tetragonal KTlBr2 (space group P4/mmm, tetragonal) was studied in r2SCAN, where its crystal density equals 4.557 g cm⁻³, its average distance from each atom to its closest neighbor equals 3.322 Å, its mean bond length at the K site for 6-fold coordination equals 3.324 Å and its mean bond length at the Tl site for 6-fold coordination equals 3.324 Å.
Within r2SCAN, orthorhombic SrMg2Ti2O7 (space group Imm2, orthorhombic) (at 12 GPa) (remark: without LO-TO splitting) is found to have an ω_max(Γ) of 849 1/cm.
cubic TaMoNiAl (space group F-43m, cubic) was studied in HSE06, where its ΔHf equals -0.2 eV per atom.
cubic RhPdCuAl (space group F-43m, cubic) was studied in PBEsol, where its ΔHf equals -0.6 eV per atom.
Within r2SCAN, trigonal Ta3Cu2Al3 (space group P3m1, trigonal) is found to have a theoretical bandgap of 0.0 eV.
Ag2LuBiTe4 (space group P2/m) was studied in PBEsol, where its ΘD (elastic) equals 172.4 K.
Zr4Se3S (space group I4mm) was studied in HSE06, where its ΔHf equals -1.4 eV per atom.
Within PBEsol, ZnLa3O (space group Pm-3m) (on the lattice of MgLa3O) is found to have a theoretical bandgap of 0.0 eV.